First-principles data

Crystal & Space group & Case & Functional & Remark & Result \\
\hline
thermal atomic layer deposition of Mo on Mo(321) from MoCl$_{5}$ and B$_{2}$H$_{6}$, with MoCl$_{5}$ dosed first & - & doses: 10 Pa for 2 s then 100 Pa for 10 s, with 5 s purges & a mean-field microkinetic model on RPBE//rev-vdW-DF2 (worse than guessing on published processes) & this model missed its lab check; every site acts as a step edge in the model; saturation is unsure, as dense layers rebuild the surface; no growth of Mo; that may be false, as this functional puts deposition too far uphill & net Mo atom uptake per ALD cycle at 200 °C -0.081 atoms/nm² \\
addition of H$_{2}$O to [VO$_{2}$F$_{2}$]⁻ with loss of H⁺ to form [VO$_{2}$F$_{2}$(OH)]²⁻ in aqueous media & - & - & PBE0-D3(BJ)/SMD//B3LYP-D4 with no outer waters and a literature proton hydration energy & the same calculation in ωB97M-V/SMD missed its lab check; the method's mean absolute error on like measurements is 4.1 log units & acid dissociation exponent at 25 °C 18.3 \\
amorphous In-Ga-Zn oxide (In:Ga:Zn = 10:1:1) & - & O atom (neighbours In at 2.03 Å (which has 4 O), In at 2.15 Å (5 O), In at 2.36 Å (6 O); 1.37 Å from the defect) at an O vacancy (charge +2; the missing O was bonded to 3 In; nearest metals In at 2.1 Å, In at 2.3 Å, In at 2.5 Å, In at 2.9 Å and In at 3.4 Å), 1 eV broadening, energy scale calibrated to ZnO's measured peak & LAK with a full core hole on r²SCAN geometries & not checked against measurements; a learned potential made the glass & X-ray absorption cross-section σ at O K-edge peak 1 of 3 1.09 Mb; σ$_{abs}$ at O K-edge peak 2 of 3 0.52 Mb; O K-edge absorption cross section at the 3rd of 3 peaks 0.47 Mb \\
amorphous In-Ga-Zn oxide (In:Ga:Zn = 2:1:2) & - & In atom (bonded to 6 O at 2.12 to 2.24 Å), defect-free, quenched sample 3 & r²SCAN with semicore states & such values missed their lab check, which had only other elements; a learned potential made the glass & ¹¹⁵In nuclear quadrupole coupling constant (C_Q) -191 MHz \\
WOI + O⁺ + 2e⁻ channel in the electron ionization of gas-phase WO$_{2}$I & - & - & B2GP-PLYP-D3(BJ)//ωB97X-D3(BJ) & not checked against measurements & 0 K thermochemical threshold energy 20.98 eV \\
gas-phase dissociative ionization e⁻ + GaCl2(dmae) → GaCl2⁺ + dmae + 2 e⁻ & - & dmae: 2-dimethylaminoethoxo & ωB97M-V//ωB97X-D3(BJ) & not checked against measurements & 0 K thermochemical threshold energy 12.89 eV \\
bulk SiGe (F-43m) in which 1.56% of the germanium sites are occupied by phosphorus (impurity density 3.7×10²⁰ cm⁻³) & - & non-SOC calculation, ordered alloy host at its undoped r2SCAN lattice constants, periodic neutral impurity array & r²SCAN & not checked against measurements & conduction valley offset ΔE$_{L}$ from the band edge (undoped host) 0.421 eV; Δ(E$_{L}$ − E$_{c}$) of the L conduction valley on doping -0.035 eV \\
bulk crystalline MgF$_{2}$ & P42/mnm & etch reaction MgF2(s) + Hhfac(g) → MgF(hfac)(g) + HF(g) & rev-vdW-DF2//r²SCAN+rVV10 & only r2SCAN+rVV10 has a lab check's verdict & ΔE$_{rxn}$ per atom removed (overall reaction) 3.03 eV \\
electron-impact ion-pair formation from gas-phase CCl$_{3}$I giving CCl$_{2}$I⁺ and Cl⁻ & - & - & B2GP-PLYP-D3(BJ)//ωB97X-D3(BJ) & not checked against measurements & 0 K thermochemical threshold energy 7.03 eV \\
amorphous SiO2 of low density & - & one Ar atom, at one cell's bottleneck, in a ring of 10 Si and 10 O atoms, centred 2.87 Å from the nearest atom of the undisturbed glass, closest contact Ar to O 2.97 Å & rev-vdW-DF2 on r²SCAN+rVV10 geometries & not checked against measurements; the glass is a bond-switching model; the top is approximate, as no saddle converged & activation energy for permeation, from the gas phase to the top of the easiest path through the glass 0.00 eV; diffusion energy barrier ΔE$_{diff}$ (top of the easiest pathway through the glass, with the lowest-energy site as zero) 0.22 eV \\
N$_{2}$H$_{4}$ on the bare RuAl(110) surface & - & molecularly adsorbed at 1.00 per nm² & rev-vdW-DF2 & the same calculation in r2SCAN+rVV10 missed its lab check & adsorption energy, negative when adsorption is favourable -1.48 eV \\
F-loss channel forming SbF$_{3}$⁻ in DEA to gaseous SbF$_{4}$ & - & - & PBE0-D3(BJ)//ωB97X-D3(BJ) & not checked against measurements & 0 K thermochemical threshold energy 0.61 eV \\